First-principles data

DFT (r2SCAN) gives HfBiLiS4 (space group #74) a density-of-states mass of conduction electrons of 2.0 m_e, an effective conduction band density of states (300 K) of 7e+19 cm^-3, a spacing of the two lowest CBs of 0.59 eV, a hole eff. mass of 0.47 m_e, a m_h* (DOS) of 0.48 m_e and a hole effective density of states (Nv) at 300 K of 8.4e+18 cm^-3.

DFT (r2SCAN) gives AuAgZr4C2 (space group #38) a Zr 4d electron count per atom (filled states) of 2.9, an occupied Zr 4d band centre relative to E_F of -2.45 eV, an Ag 4d electron count per atom (filled states) of 9.7, an occupied Ag 4d band centre relative to E_F of -5.10 eV, an Au 5d electron count per atom (filled states) of 9.6 and an occupied Au 5d band centre relative to E_F of -4.79 eV.

DFT (r2SCAN) predicts that Au4Ca4Ba3 (space group #71) has a bulk modulus K of 31 GPa.

DFT (r2SCAN) predicts that PtMg2Ge2 (space group #12) has a density of states at the Fermi energy including spin-orbit interaction of 0.28 per eV per atom.